Simulation summary

G-phase Ti₆Ni₇Al₁₆, neutral v_Ni (site 1 of 2), 29-atom cell, from the pure elements by AM05 (remark: doubtful: it includes the strain energy of another functional's geometry) → defect formation energy 1.7 eV
WTi3O8 (space group Pmm2), neutral O vacancy (site 4 of 6), 24-atom cell by r²SCAN → net spin moment of the cell 0.000 μB, largest spin moment on one atom 0.000 μB
PtS2 (space group R-3m) by r²SCAN+D3(BJ) → hole mass (harmonic mean over directions) 0.931 m_e
Hf₂NiC (space group Cmcm, No. 63) by WC → density of states within about 0.2 eV of the Fermi level 0.433 states/eV per atom
La₃RuIn (space group P6₃/mmc, No. 194) by PBEsol → energy of formation -0.4 eV/atom
Sn₂Ge₂BSi₇ (space group P1, No. 1), close pair by r²SCAN (remark: doubtful: the reference from which the result counts may be unsound) → interaction energy of the pair (negative for attraction) 0.856 eV
MgLu₂B₆ (space group P6/mmm, No. 191) by TM → density of states within about 0.4 eV of the Fermi level 0.259 states/eV per atom
UCd₂O₅ (space group C2/c, No. 15), neutral Uᵢ, 32-atom cell by HSE06 (remark: doubtful) → computed widest gap near the Fermi level 1.142 eV
Ca₄ZnO₅ (space group I4, No. 79), (100) face, 11.0 Å film by HISS → computed band gap 4.4 eV
Cs2NpBr6 (space group Fm-3m), (111) surface, 19.0 Å film by HISS → electron affinity 3.6 eV
Ba5Ga2Sb (space group Fmmm), neutral Ba vacancy (site 1 of 3), 32-atom cell, from the pure elements by LDA (remark: doubtful: it includes the strain energy of another functional's geometry) → defect formation energy 1.5 eV
HfCuGe₂ (space group P4/nmm, No. 129), (100) face, 5.6 Å film by r²SCAN → surface energy 1.9 J/m2
stannite Cu₂CdGeS₄, (100) face, 10.9 Å film by r²SCAN → computed band gap 1.0 eV; vs lab value: bulk Cu2CdGeS4 (orthorhombic, Pmn21): band gap 2.05 eV
Sc₂In₃GaN₆ (space group C2/m, No. 12), (100) face, 9.6 Å film by r²SCAN → surface energy 2.0 J/m2
ordered Rb₀.₈K₀.₂I (space group Immm, No. 71), neutral v_I (site 3 of 3), 30-atom cell by HSE12 → computed widest gap near the Fermi level 3.858 eV, computed gap between filled and empty levels 0.496 eV, net spin moment of the cell 1 μB, largest spin moment on one atom 0.025 μB
NaH (space group Fm-3m, No. 225), (001) face, 11.9 Å film by HSE06@PBE → electron affinity 0.8 eV
AuCu₅ (space group Cmmm, No. 65), (100) face, 3.7 Å film by HSE06 → computed band gap 0.0 eV
Bi₂WO₆ (space group Aea2, No. 41), Mo_W, 1 in 4 by mBEEF → computed widest gap near the Fermi level 2.606 eV, computed gap between filled and empty levels 2.606 eV
HfSSe (space group C2/m, No. 12) by HSE06+D3(BJ) → computed smallest direct gap 1.517 eV, hole mass (harmonic mean over directions) 0.298 m_e
La₂SeF₂Cl₂ (space group R-3m, No. 166), two-dimensional (2D) nanosheet, 2 layers by LDA → mean electron mass 0.74 m_e
Fr₂Zn₂Te₃ (space group C2/m, No. 12), (010) face, 6.7 Å film by HSE12s (remark: doubtful: the cell's symmetry or starting geometry may have kept it from a lower structure) → electron affinity 2.4 eV
YInSe₂S (space group Cm, No. 8) by r²SCAN+D3(BJ) → volume 28 Å³/atom
ScNiNO (space group Pmmm), neutral H interstitial, 32-atom cell, from the pure elements by PBEsol → defect formation energy 0.6 eV
VCrFeGa (space group F-43m, No. 216), Zn_Ga, 1 in 8 by r²SCAN (remark: doubtful) → density of states within about 0.4 eV of the Fermi level 0.749 states/eV per atom, spin polarisation near the Fermi level -6.95 %, net spin moment of the cell 24.35 μB, largest spin moment on one atom 2.583 μB